First-principles data

With HISS, we obtain for LaAl$_{2}$Si$_{2}$ [No. 164] (+1% biaxial strain parallel to (0001)) a lowest zone-centre optic mode frequency (negative when imaginary) of 138.3 1/cm.
With DFT (PBEsol), we obtain for CdZn$_{3}$Se$_{3}$Te [No. 8] ([001] axis strained by +3%, remaining dimensions unchanged) a lowest zone-centre optic mode frequency (negative when imaginary) of 32.15 1/cm.
With PET-OMAD-S (machine-learned potential), we obtain for Zr2InC [R3m] a lowest zone-centre optic mode frequency (negative when imaginary) of 77.09 1/cm.
Calculations on Ba$_{2}$SrS$_{3}$ [No. 71] with SOGGA11 yield a lowest zone-centre optic mode frequency (negative when imaginary) of 55.22 1/cm.
With DFT (PBEsol), we obtain for D022 VNi$_{3}$ [No. 139] ([100]–[001] shear strain: +1.12%) a lowest zone-centre optic mode frequency (negative when imaginary) of 213.0 1/cm.
Calculations on MnRuAl [No. 129] with DFT (PBEsol) yield a lowest zone-centre optic mode frequency (negative when imaginary) of 142.0 1/cm.
Calculations on HfCuSn [No. 216] with DFT (PBEsol) yield a lowest zone-centre optic mode frequency (negative when imaginary) of 158.7 1/cm, an electron-phonon mass enhancement parameter λ of 0.368 and a conduction-electron mean free path at 300 K of 5.803 nm.
Calculations on Rh2O3(II)-type In$_{2}$O$_{3}$ (-1.5% [010] uniaxial strain) with DFT (PBEsol) yield a lowest zone-centre optic mode frequency (negative when imaginary) of 91.22 1/cm.
Calculations on Mg$_{2}$Sc$_{6}$C [No. 225] with MACE-MPA-0 (machine-learned potential) yield a lowest zone-centre optic mode frequency (negative when imaginary) of 57.98 1/cm.
Calculations on Pt5Ni [P4/mmm] with DFT (PBEsol) yield a lowest zone-centre optic mode frequency (negative when imaginary) of 57.75 1/cm.
Calculations on CaMg$_{2}$H$_{6}$ [No. 123] (constrained to the SrMg$_{2}$H$_{6}$ lattice) with vdW-DF-C09 yield a lowest zone-centre optic mode frequency (negative when imaginary) of 119.3 1/cm.
With rVV10, we obtain for Ga4Se3S [P63mc] (+2.4% biaxial strain in the (0001) plane, other dimensions held) a lowest zone-centre optic mode frequency (negative when imaginary) of 11.21 1/cm.
With r2SCAN meta-GGA, we obtain for InAlO$_{3}$ [No. 160] (+1.5% [11-20] uniaxial strain) a lowest zone-centre optic mode frequency (negative when imaginary) of 187.4 1/cm, an average κ$_{L}$ at 300 K of 27.69 W/m·K, a lattice contribution to the thermal conductivity normal to the c axis at 300 K of 29.37 W/m·K, a lattice contribution to the c-axis thermal conductivity at 300 K of 24.32 W/m·K and a mean phonon thermal conductivity κ$_{ph}$ at 300 K, excluding phonon-isotope scattering of 27.74 W/m·K.
With DFT (PBEsol), we obtain for Ti2Ga [Cmcm] a lowest zone-centre optic mode frequency (negative when imaginary) of 91.35 1/cm.
Calculations on Ba$_{2}$MnTeO$_{6}$ [No. 225] with MACE-MPA-0 (machine-learned potential) (remark: not the ground state) yield a lowest zone-centre optic mode frequency (negative when imaginary) of 103.2 1/cm.
With HSE06 hybrid DFT, we obtain for RhCuAl$_{6}$ [No. 225] a lowest zone-centre optic mode frequency (negative when imaginary) of 74.59 1/cm.
Calculations on In2Al3As3P2 [R3m] (-0.5% biaxial strain in the (0001) plane) with r2SCAN meta-GGA yield a lowest zone-centre optic mode frequency (negative when imaginary) of 43.20 1/cm, a mean clamped-ion dielectric constant of 8.753 and an orientationally averaged refractive index in the long-wavelength limit of 2.959.
Calculations on WSi [P4/nmm] (+2% uniaxial strain along [100], other dimensions held) with HSE06 hybrid DFT yield a lowest zone-centre optic mode frequency (negative when imaginary) of 169.6 1/cm.
With AM05, we obtain for SrLiBi [No. 187] a lowest zone-centre optic mode frequency (negative when imaginary) of 74.02 1/cm.
Calculations on HfAuAl [No. 187] with MACE-MPA-0 (machine-learned potential) yield a lowest zone-centre optic mode frequency (negative when imaginary) of 75.77 1/cm.
Calculations on Na$_{3}$LuBrCl$_{5}$ [No. 1] with DFT (PBEsol) yield a lowest zone-centre optic mode frequency (negative when imaginary) of 56.31 1/cm, a mean clamped-ion dielectric constant of 2.780 and an orientationally averaged refractive index in the long-wavelength limit of 1.667.
With MACE-MPA-0 (machine-learned potential), we obtain for Ba$_{10}$CaLa [No. 139] (-1% biaxial strain parallel to (100)) a lowest zone-centre optic mode frequency (negative when imaginary) of 26.20 1/cm.
With DFT (PBEsol), we obtain for CdBe$_{2}$S$_{2}$Se [No. 44] (+1.6% [100] uniaxial strain) a lowest zone-centre optic mode frequency (negative when imaginary) of 83.85 1/cm, a mean clamped-ion dielectric constant of 6.202 and an orientationally averaged refractive index in the long-wavelength limit of 2.490.
Calculations on stannite Cu2CdSiTe4 [I-42m] with PET-MAD-S 1.6 (machine-learned potential) yield a lowest zone-centre optic mode frequency (negative when imaginary) of 46.34 1/cm.
With SevenNet-0 (machine-learned potential), we obtain for 2H-NiBaO3 [P6_3/mmc] (-1% strain applied along the [0001] axis) a lowest zone-centre optic mode frequency (negative when imaginary) of 43.32 1/cm.
Calculations on BaCaNb$_{2}$O$_{6}$ [No. 225] (P = 7.5 GPa) with DFT (PBEsol) yield a lowest zone-centre optic mode frequency (negative when imaginary) of -127.6 1/cm.
With r2SCAN meta-GGA, we obtain for MgV2O6 [C2/m] (-2.4% biaxial strain in the (010) plane) a lowest zone-centre optic mode frequency (negative when imaginary) of 117.9 1/cm.
With WC, we obtain for ZnTl2SiP4 [I-42m] a lowest zone-centre optic mode frequency (negative when imaginary) of 52.82 1/cm.
Calculations on Nb$_{2}$CSi [No. 25] with PET-MAD-S 1.6 (machine-learned potential) yield a lowest zone-centre optic mode frequency (negative when imaginary) of 121.7 1/cm.
Calculations on SO$_{3}$ [No. 14] (+1% biaxial strain parallel to (010)) with PET-OMAD-S+D3(BJ) (machine-learned potential) yield a lowest zone-centre optic mode frequency (negative when imaginary) of 41.14 1/cm.
With HSE06 hybrid DFT, we obtain for BeAg2GeS4 [I-42m, tetragonal] (lattice fixed to that of BeAg2SnS4) a lowest zone-centre optic mode frequency (negative when imaginary) of 51.85 1/cm.
With DFT (PBEsol), we obtain for MoAgZn$_{2}$ [No. 123] a lowest zone-centre optic mode frequency (negative when imaginary) of 83.02 1/cm.